Computed values

According to MACE-MPA-0 (machine-learned potential), rhombohedral RuCo (R-3m) ([11-20]–[0001] shear strain: +2.25%) (remark: not the ground state) has an E(ε) − E(0) of 2.674 meV atom⁻¹ and a τ of 3.016 GPa.
When ZnTe (F-43m) is measured, the density is 5.72 g/cm³. At the PBEsol level, rock-salt ZnTe (Fm-3m) shows a D_calc of 7.064 g/cm3, an average nearest-neighbor distance ⟨dNN⟩ of 2.831 Å, a lattice parameter a of 5.661 Å and an average distance from the Zn site to its 6 nearest neighbors of 2.831 Å.
At the PBE level, tetragonal Ca2MoWO8 (I-4) shows a D_calc of 5.028 g/cm3, an average nearest-neighbor distance ⟨dNN⟩ of 1.906 Å, a lattice parameter a of 5.288 Å, a unit-cell edge length c of 11.52 Å and an average distance from the Ca site to its 8 nearest neighbors of 2.486 Å.
According to MACE-MPA-0 (machine-learned potential), In2GaAl3P6 (Cm) has an atomic volume of 22.6 Å³ per atom.